1. La23Mg4Ir7 [P6_3mc, no. 186], neutral Va_Ir, Ir-rich chemical potentials: r2SCAN ΔE_f 2.48 eV
2. Ag2WSe4 [I-42m, no. 121], neutral Va_W, W-rich chemical potentials: r²SCAN+rVV10 ΔE_f 2.80 eV
3. Sn2Te2Se [R-3m, no. 166], neutral Va_Se, Se-rich chemical potentials: r²SCAN+rVV10 ΔE_f 1.16 eV
4. HfTa3N6 [P2_1/m, no. 11], neutral Va_N, N-rich chemical potentials: r2SCAN ΔE_f 2.81 eV
5. tetragonal AISe, neutral Va_Ag, Ag-rich chemical potentials: r²SCAN+rVV10 ΔE_f 0.62 eV
6. Mg6VO8 [Fm-3m], neutral V vacancy, V-rich: r²SCAN+U ΔE_f 9.08 eV
7. Hg3BeTe4 [P-43m, no. 215], neutral Va_Hg, Hg-rich chemical potentials: r²SCAN+rVV10 ΔE_f 1.29 eV
8. MnFePd6 [P4/mmm, no. 123], neutral Va_Fe, Fe-rich chemical potentials: r2SCAN ΔE_f 2.00 eV
9. AgMg2InSe4 [Cm], neutral Se vacancy, Se-rich: r2SCAN ΔE_f 1.74 eV
10. Al5C3N [P63mc], neutral N vacancy, N-rich: r2SCAN ΔE_f 5.18 eV
11. Cs2MnF5 [P4/mmm, no. 123], neutral Va_Mn, Mn-rich chemical potentials: r²SCAN+U ΔE_f 8.40 eV
12. Na2ZnSiO4 (sodium zinc orthosilicate) [Pc, no. 7], neutral Va_Zn, Zn-rich chemical potentials: r2SCAN ΔE_f 6.89 eV
13. Ca2SnO4 (dicalcium stannate) [Pbam, no. 55], neutral Va_O, O-rich chemical potentials: r2SCAN ΔE_f 4.94 eV
14. CdZn3Se4 [I-42m, no. 121], neutral Va_Cd, Cd-rich chemical potentials: r²SCAN+rVV10 ΔE_f 3.60 eV
15. Li3FeCr2O6 [C2/m, no. 12], neutral Va_O, O-rich chemical potentials: r²SCAN+U ΔE_f 4.58 eV
16. ScSbS3 [P2_1/m, no. 11], neutral Va_S, S-rich chemical potentials: HSE06+D3 ΔE_f 2.51 eV